DFT results

r2SCAN+rVV10 predicts that HCl adsorbed on Si(111), with one H on each top Si atom (coverage 0.87 per nm², intact) has a smallest interatomic distance between non-bonded adsorbate H and surface H atoms of 1.85 Å and a maximum change in Cl–H bond length upon adsorption of 0.009 Å.